| Compound | Space group | Case | Theory | Remark | Result |
|---|---|---|---|---|---|
| Ge_3≡Ge• + H near the HfO2/Ge(001) interface | - | top interface HfO2/Ge(001), no. 1, 0.4 Å on the Ge side | HSE06 | one site in one model; a lower structure may be missing; not checked against measurements | passivation energy relative to H2 molecules (negative if exothermic) with the Fermi level at Ge midgap -0.26 eV |
| alpha-quartz SiO2 | P3221 | vacancy of Si, net spin 0 μB at charge 0 and 1 μB at charge -1, in a metastable form at charge 0 | HSE06 | may be a broken-symmetry spin state; one charge is never the lowest (negative U); such values missed their lab check | E(q = 0, R_eq of q = -1) − E(q = 0, R_eq of q = 0) 1.94 eV; E(q = -1, R_eq of q = 0) − E(q = -1, R_eq of q = -1) 1.53 eV |
| gas-phase dissociation Al(vinyl)Cl2⁻ → AlCl2⁻ + C2H3 | - | - | ωB97M-V//ωB97X-D3(BJ) | not checked against measurements | dissociation energy at 0 K 2.33 eV |
| substitutional Rh on the Ni site in amorphous Ni55W45 | - | avg. over sites | RPBE on r2SCAN geometries | not checked against measurements; a learned potential made the glass; some hops end in hardly any well; sites were chosen for an easy hop of the host's atom | energy barrier for hopping into an adjacent Ni vacancy 0.70 eV |